Simulation summary

Ba3Tb4O9 [R32], (01-12) facet; r2SCAN (remark: 4f levels left out); IP 4.1 eV
C-type yttrium(III) oxide, (111) facet; r2SCAN; IP 5.7 eV
CuP2Se [C2/m], (001) facet; r2SCAN; IP 4.9 eV
BeNb2SiO8 [I-4m2], (100) facet; r2SCAN; IP 7.8 eV
cadmoselite (cadmium selenide), (10-10) facet; r2SCAN; IP 6.0 eV [expt.: CdSe (P63mc): ionisation energy = 6.65 eV]
beryllium aluminum oxide [Fd-3m], (100) facet; r2SCAN; IP 6.5 eV
KFePtO4 [P-1], (001) surface; r2SCAN+U; IP 2.0 eV
AlBPN [R3m], (11-20) facet; r2SCAN+rVV10; IP 5.2 eV
CuSi2P3 [Cmc21], (110) surface; r2SCAN; IP 5.3 eV
Gd6WO12 [R-3], (0001) facet; r2SCAN; IP 5.8 eV
CsNbB2O6 [Pmn21], (010) surface; r2SCAN; IP 6.2 eV
Mg2SnTa2O9 [C2/c], (100) facet; r2SCAN; IP 5.3 eV